Simulation summary

formula	symmetry	theory	result	experiment
Sr₃Lu₄O₉	R32	SevenNet-l3i5 (machine-learned potential)	elastic constant C44 43.60 GPa; highest zone-centre vibration of the computed cell 655.3 cm⁻¹; Poisson's ratio (Hill average) 0.290; longitudinal speed of sound in a polycrystal 5.080 km/s; transverse speed of sound in a polycrystal 2.763 km/s; elastic Debye temperature 368.3 K	-
Pt₁₂Ni₃Cu	P4/mmm	MACE-MPA-0 (machine-learned potential)	elastic constant C44 97.53 GPa; Poisson's ratio (Hill average) 0.355	-
In₂Ga₂BAs₅	R3m	PET-MAD-S 1.6 (machine-learned potential)	elastic constant C44 33.30 GPa; Poisson's ratio (Hill average) 0.274; Vickers hardness (empirical estimate) 5.186 GPa; longitudinal speed of sound in a polycrystal 4.516 km/s; transverse speed of sound in a polycrystal 2.518 km/s; elastic Debye temperature 292.9 K	-
Zn₅SSe₃Te	R3m	Stillinger-Weber (force field)	elastic constant C44 26.87 GPa; Poisson's ratio (Hill average) 0.319; longitudinal speed of sound in a polycrystal 4.945 km/s; transverse speed of sound in a polycrystal 2.548 km/s; elastic Debye temperature 296.5 K	-
KPtF₆	R3̄m	SevenNet-l3i5 (machine-learned potential)	elastic constant C44 6.63 GPa; Poisson's ratio (Hill average) 0.311; longitudinal speed of sound in a polycrystal 2.456 km/s; transverse speed of sound in a polycrystal 1.286 km/s; elastic Debye temperature 171.0 K	-
TiTaN	P3m1	PET-OMAD-S (machine-learned potential)	elastic constant C44 91.03 GPa; Poisson's ratio (Hill average) 0.301	-
Rb₂KAs	P6₃/mmc	SevenNet-0 (machine-learned potential)	elastic constant C44 7.93 GPa; Poisson's ratio (Hill average) 0.242; longitudinal speed of sound in a polycrystal 2.758 km/s; transverse speed of sound in a polycrystal 1.609 km/s; elastic Debye temperature 152.4 K	-
YCo2BGe	I4mm	MACE-MPA-0 (machine-learned potential)	elastic constant C44 82.26 GPa; Poisson's ratio (Hill average) 0.249; longitudinal speed of sound in a polycrystal 5.501 km/s; transverse speed of sound in a polycrystal 3.181 km/s; elastic Debye temperature 439.1 K	-
Co₂PdNi₅	R3m	PET-OMat-S (machine-learned potential)	elastic constant C44 77.28 GPa; Poisson's ratio (Hill average) 0.291; longitudinal speed of sound in a polycrystal 5.691 km/s; transverse speed of sound in a polycrystal 3.092 km/s; elastic Debye temperature 455.3 K	-
Pt₃Ni₅	R3m	MACE-MPA-0 (machine-learned potential)	elastic constant C44 65.96 GPa; Poisson's ratio (Hill average) 0.337; longitudinal speed of sound in a polycrystal 4.851 km/s; transverse speed of sound in a polycrystal 2.408 km/s; elastic Debye temperature 341.6 K	-
chalcopyrite CuGaSe₂	I4̄2d	PET-MAD-S 1.6+D3(BJ) (machine-learned potential)	elastic constant C44 38.62 GPa; Poisson's ratio (Hill average) 0.318; longitudinal speed of sound in a polycrystal 4.303 km/s; transverse speed of sound in a polycrystal 2.224 km/s; elastic Debye temperature 266.6 K	Debye temperature 275 K (chalcopyrite)
Rh₂Co₃	R3̄m	SevenNet-l3i5 (machine-learned potential)	elastic constant C44 80.03 GPa; Poisson's ratio (Hill average) 0.317; longitudinal speed of sound in a polycrystal 5.715 km/s; transverse speed of sound in a polycrystal 2.959 km/s; elastic Debye temperature 428.3 K	-